First-principles data

We ran HSE06 on r2SCAN geometries on a Zn atom (bonded to 4 O; 2.58 Å from the defect) at interstitial H (charge -1; as a hydroxyl; nearest metals Zn at 2.3 Å, Zn at 2.5 Å, Zn at 2.6 Å, In at 2.9 Å and Zn at 2.9 Å) in amorphous oxide with a metal composition of In:Ga:Zn = 1:1:2 (remark: such values missed their lab check; a learned potential made the glass; it may ionize in a larger cell; metals trap two of the electrons, and in HSE06 such forms are almost never as stable as charge +1; includes a lasting rearrangement of the glass) and found that its C_Q (e²qQ/h) of ⁶⁷Zn is -32.1 MHz.
When an isolated neutral As–Kr atom pair (lowest electronic state found, classical scattering by the repulsive part of the potential, by centre-of-mass energy) is calculated with scalar-relativistic CCSD(T) (remark: not checked against measurements), the momentum-transfer cross section at 100 eV is 4.46 Å², the momentum-transfer cross section at 300 eV is 2.66 Å² and the momentum-transfer cross section at 1000 eV is 1.43 Å².
When interstitial sulfur just below the molybdenum (110) surface (1.8 S atoms/nm², most stable site 2.15 to 4.3 Å deep) is calculated with RPBE on rescaled rev-vdW-DF2 geometries (remark: the same calculation in rev-vdW-DF2 missed its lab check on pure metals; metastable, as a structure with a displaced host atom lies over 1 eV lower), the absorption energy E_abs (S from gaseous H2S minus H2, negative values exothermic) is 4.48 eV and the energy referenced to sulfur adsorbed on the surface is 7.08 eV.
When the As_Al defect in sapphire (Al2O3) (neutral, 1e20 defects/cm³) is calculated with HSE06 (partly with r2SCAN force constants) + T-matrix and Boltzmann transport (remark: the same calculation in r2SCAN missed its lab check), the avg. phonon-defect relaxation rate 1/τ_def (f = 2 THz) is 0.93 ns⁻¹, the avg. phonon-defect relaxation rate 1/τ_def (f = 3 THz) is 7.2 ns⁻¹, the avg. phonon-defect relaxation rate 1/τ_def (f = 4 THz) is 70 ns⁻¹, the avg. phonon-defect relaxation rate 1/τ_def (f = 6 THz) is 150 ns⁻¹, the avg. phonon-defect relaxation rate 1/τ_def (f = 8 THz) is 160 ns⁻¹ and the avg. phonon-defect relaxation rate 1/τ_def (f = 12 THz) is 140 ns⁻¹.
We ran CCSD(T)//ωB97X-D3(BJ) on gaseous ZnClI (name: chloroiodozinc) (remark: not checked against measurements; probably a little low, as the bonds to iodine come out too short) and found that its electron affinity (vertical) is 0.34 eV and its E(neutral) − E(anion) at the anion's equilibrium geometry is 2.30 eV.
We ran r2SCAN+rVV10 on a free-standing (100) slab of tetragonal (P42/nmc) HfO2 with 8 cation layers (indexed on a 3.6 × 3.6 × 5.2 Å cell, with 4 H2O taken up on each face per 37 Å² cell) (remark: not checked against measurements; it may have no barrier to the lower form; some molecules are loosely bound and turn easily; sensitive to the arrangement of H; only metastable) and found that its mean Bader charge of H2O bound to no cations (at the face with the lower vacuum level) is 0.00 e, its ⟨d(H2O–cation)⟩ for H2O bound to 1 cation (lower-vacuum-level surface) is 2.24 Å and its atoms-in-molecules (AIM) charge averaged over H2O species bonded to 1 cation on the face with the lower-lying vacuum level is 0.02 e.
When the reaction Si-Si + HF → Si-F + H-Si of one molecule with one Si-Si bond in x = 1.5 composition of a-SiOₓ modeled by Si44O66 (at one 2.33 Å bond picked as typical, with the attacked Si bonded to 1 O and 3 Si, and the leaving Si to 3 O and 1 Si at angles of 105°, 110° and 115° to the bond) is calculated with PBE0-D3(BJ) on r2SCAN+rVV10 geometries (remark: barely checked against measurements; the glass is a bond-switching model; other bonds change too; probably about 0.2 eV too low, to judge by coupled cluster on molecules), the transition state energy E_TS (referenced to the free gas and pristine glass) is 1.37 eV and the reaction barrier measured from the molecule's most stable state beside the bond is 1.23 eV.
When a C atom (in CH3; bonded to 3 H, and to Si of the surface) of reacted GaMe3 (split into C2H6Ga (on Si) and CH3 (on Si)) on Si(100)-(2×1), with one F on each dimer atom (coverage 0.85 per nm²) is calculated with PBEsol ΔSCF on r2SCAN+rVV10 geometries (remark: its lab check passed, but had no case like this; other products may be lower), the C 1s core ionization energy (relative to the vacuum level of the surface with no adsorbate, calibrated using one experimental peak) is 289.63 eV.
We ran RPBE on rescaled r2SCAN geometries on a freestanding 1.21-nm-thick (110)-oriented thin film of AlNi (Pm-3m, #221) (6 atomic layers, 300 K, current along [1-10]) (remark: not checked against measurements) and found that its Sharvin conductance per unit width with E_F shifted by -0.2 eV is 15.6 G₀/nm, its Sharvin conductance per unit width with E_F shifted by -0.1 eV is 14.5 G₀/nm, its Sharvin conductance per unit width with E_F shifted by +0.1 eV is 13.7 G₀/nm and its Sharvin conductance per unit width with E_F shifted by +0.2 eV is 14.2 G₀/nm.
We ran DFT (PBEsol) on P21/c-phase Hf0.5Zr0.5O2 with 3.12% of cation sites Gd, 3.12% of cation sites Ga and 1.56% of O sites vacant to compensate charge (stress-free, one quasi-random Hf15Zr15GdGaO63 cell) and found that its mean static dielectric constant at fixed strain is 19.5, its smallest principal value of ε_r^S (static) is 16.7, its intermediate principal static κ at fixed strain is 20.3 and its greatest principal value of the static relative permittivity tensor at zero strain change is 21.6.
We ran HSE06 (partly with r2SCAN force constants) + T-matrix and Boltzmann transport on the W_Ga defect in GaN (charge +3, no free-carrier scattering, 1e20 defects/cm³) (remark: the same calculation in r2SCAN missed its lab check on dopants that give free carriers; the defect's scattering is probably a little low; from a small supercell, whose images affect the defect strongly) and found that its lattice thermal conductivity perpendicular to the c axis at room temperature is 92.5 W/(m K) and its κ_ph(300 K) along c is 84.9 W/(m K).
When the reaction HN(CH3)2* → N(CH3)2* + H* on Rh(111) is calculated with optB88-vdW//rev-vdW-DF2 (remark: the same calculation in rev-vdW-DF2 missed its lab check), the activation energy from the adsorbed reactant is 1.27 eV and the transition-state energy referenced to the vapour-phase reactant is -0.17 eV.
When a free-standing (100) film of 8 cation layers cut from tetragonal (P42/nmc) ZrO2 (indexed on a 3.6 × 3.6 × 5.2 Å cell, with 3 × (O replaced by NH) on each face per 37 Å² cell) is calculated with r2SCAN+rVV10 (remark: the same calculation in HSE06 missed its lab check; it may have no barrier to the lower form; sensitive to the arrangement of H; only metastable; the k-mesh can miss a band edge), the ionization energy (IE) from the bulk VBM to the higher of the two faces' vacuum levels is 5.70 eV and the ionisation energy from the bulk band edge (face with the lower vacuum level) is 5.61 eV.
When the reaction Si-H* + HfCl4 → Si-Cl* + HfHCl3 on α-cristobalite SiO2(101) with 4.9 Si-H per nm² (1.63 nm² cell) is calculated with r2SCAN+rVV10 (remark: this method missed its lab check on barriers), the energy barrier with respect to the adsorbed state is 1.05 eV and the transition-state energy relative to the separated reactants is 0.66 eV.
We ran B3LYP-D4/C-PCM on the second intermediate in the aqueous cleavage of the Si-N bond of Si(OH)2F-NHSiH3 (a cluster model of silicon nitride) by water (3 further explicit waters, in pure water, associative path; at this point: adduct) and found that its Si–N distance to the leaving group is 1.732 Å.
We ran r2SCAN on HSE06 geometries on the Ga_Si defect in 4H-SiC (4H polytype, charge 0, spin 1/2, on the hexagonal site of Si, about C1 symmetry, nucleus: Si with 4 C at 1.87 to 1.90 Å, 4.86 Å from the atom with the most spin) and found that its net spin within the atom's Voronoi cell is 0.007 electrons.